{"formula": "rhombohedral CuScTe₂", "sg": "R3m", "xc": "DFT-r2SCAN", "mass per unit volume [g/cc]": 5.011, "nearest-neighbor distance averaged over all atoms [angstrom]": 2.664, "length of lattice vector a [angstrom]": 4.415, "c-axis lattice parameter [angstrom]": 21.41, "⟨dNN⟩ (Sc site, 4-fold coordination) [angstrom]": 2.806}
{"formula": "rhombohedral potassium hexafluoroiodate (KIF₆)", "sg": "R-3", "xc": "DFT-PBEsol", "remark": "doubtful", "average electron effective mass [m0]": 2.84}